According to DFT (PBE), the (110) surface of chalcopyrite-type zinc silicon phosphide (5.7 Å slab) has a surface energy γ of 0.8 J/m2.

At the DFT (PBE) level, the (001) surface of rock-salt nickel monoxide (4.1 Å slab) (remark: not the ground state; doubtful: it includes the strain energy of another functional's geometry) shows a surface energy γ of 0.3 J/m2.

At the DFT (PBE) level, the (100) surface of monoclinic Nb4V2C3N3 (C2/m, No. 12) (9.1 Å slab) (remark: doubtful: it includes the strain energy of another functional's geometry) shows a surface energy γ of 2.3 J/m2.

At the PET-OMAD-S+D3(BJ) (machine-learned potential) level, the (100) surface of orthorhombic scandium niobate (Pmn2_1, No. 31) (6.8 Å slab) shows a surface energy γ of 1.4 J/m2.

At the PET-OMat-S (machine-learned potential) level, the (110) surface of orthorhombic ordered NiGe0.5Si0.5 (Pmm2, No. 25) (9.1 Å slab) shows a surface energy γ of 0.8 J/m2.

According to DFT-LDA, the (0001) surface of ilmenite cadmium metastannate (R-3, No. 148) (20.0 Å slab) (remark: doubtful: it includes the strain energy of another functional's geometry) has a surface energy γ of 0.7 J/m2.

According to DFT (r2SCAN), the (11-20) surface of MgIn2HfO6 (P-3m1) (3.5 Å film) has a surface energy γ of 0.7 J/m2.

At the RPBE level, the (001) surface of lautite (CuAsS) (10.7 Å slab) (remark: doubtful: it includes the strain energy of another functional's geometry) shows a surface energy γ of 0.7 J/m2.